compound & symmetry & functional & density [g/cm³] & energy above competing phases [meV/atom] & cohesive energy [eV/atom] & states at Fermi level [per eV per atom] \\
\hline
Au$_{2}$CSe & Pc & r2SCAN+rVV10 & 11.31 & 61 & 4.49 & 0.20 \\